Formula, Symmetry, Case, Theory, Remark, Result
Ba2SeH2, P-3m1, at 2 GPa, r2SCAN+D4, -, minimum optical phonon frequency ω_min at the Γ point (imaginary modes negative) 76.29 cm^-1; average electronic part of the relative permittivity 4.196; directionally averaged long-wavelength refractive index 2.049; birefringence n∥ − n⊥ relative to the optic axis -0.006
ordered Hg0.25Zn0.75S0.75Te0.25, R3m, +1.6% uniaxial strain along [1-100], Stillinger-Weber (force field), -, minimum optical phonon frequency ω_min at the Γ point (imaginary modes negative) 41.33 cm^-1
NbNi, P4/mmm, on the lattice of VNi, HISS, -, minimum optical phonon frequency ω_min at the Γ point (imaginary modes negative) 246.5 cm^-1
Ca3Cd2Sb4, C2/m, -, LDA, -, minimum optical phonon frequency ω_min at the Γ point (imaginary modes negative) 44.13 cm^-1
Sr2Bi2Se7, Imma, -, PBEsol, -, minimum optical phonon frequency ω_min at the Γ point (imaginary modes negative) -135.6 cm^-1
Na2SnTeO6, R3, +1% uniaxial strain along [0001], r2SCAN, -, minimum optical phonon frequency ω_min at the Γ point (imaginary modes negative) 144.3 cm^-1; average electronic part of the relative permittivity 3.078; directionally averaged long-wavelength refractive index 1.754; birefringence n∥ − n⊥ relative to the optic axis -0.197
PdZn2, Fm-3m, -, LDA, -, minimum optical phonon frequency ω_min at the Γ point (imaginary modes negative) 162.2 cm^-1
Lu2BiAsO8, C2, +2.4% biaxial strain in the (001) plane, PBEsol, "doubtful: the cells may differ in a second way, such as a distortion that only some of them made, so their differences needn't come from the stated change", minimum optical phonon frequency ω_min at the Γ point (imaginary modes negative) 77.06 cm^-1; average electronic part of the relative permittivity 5.303
YAgOSe, R-3m, -, PBEsol, -, minimum optical phonon frequency ω_min at the Γ point (imaginary modes negative) 76.08 cm^-1
IrAsS, P213, on the lattice of IrSbS, PBEsol, -, minimum optical phonon frequency ω_min at the Γ point (imaginary modes negative) 108.8 cm^-1; average electronic part of the relative permittivity 17.49; directionally averaged long-wavelength refractive index 4.183; birefringence n∥ − n⊥ relative to the optic axis 0.000
TiPtAl2, P4/mmm, -, EAM (force field), doubtful: it relaxed to a cell whose proportions differ from the given one's by over 8%, minimum optical phonon frequency ω_min at the Γ point (imaginary modes negative) 99.32 cm^-1
Mg4RhCu3, P4/mmm, -, PBEsol, -, minimum optical phonon frequency ω_min at the Γ point (imaginary modes negative) 55.42 cm^-1; phonon-limited in-plane resistivity ρab at 300 K 8.094 μΩ-cm; ρph(300 K) along c 9.663 μΩ-cm; e-ph coupling constant 0.305; conduction-electron mean free path at 300 K 11.80 nm
ordered In0.6Al0.4As0.6Sb0.4, R3m, -, PET-OMat-S+D3(BJ) (machine-learned potential), -, minimum optical phonon frequency ω_min at the Γ point (imaginary modes negative) 26.23 cm^-1; mean phonon thermal conductivity κph at a temperature of 300 K 4.871 W/(m K); lattice thermal conductivity perpendicular to the c axis at 300 K 6.281 W/(m K); c-axis κ_lat at 300 K 2.052 W/(m K); Tr(κL)/3 at 300 K with zero isotopic mass variance 4.887 W/(m K)
D022 TaPd3, -, +3.6% uniaxial strain along [100], LDA, -, minimum optical phonon frequency ω_min at the Γ point (imaginary modes negative) 129.2 cm^-1
Ga2AlInAs3Sb, Cm, +1% biaxial strain in the (100) plane, r2SCAN, -, minimum optical phonon frequency ω_min at the Γ point (imaginary modes negative) 67.87 cm^-1
Ga5N2As3, Imm2, on the lattice of Ga5N2P3, r2SCAN, -, minimum optical phonon frequency ω_min at the Γ point (imaginary modes negative) 57.09 cm^-1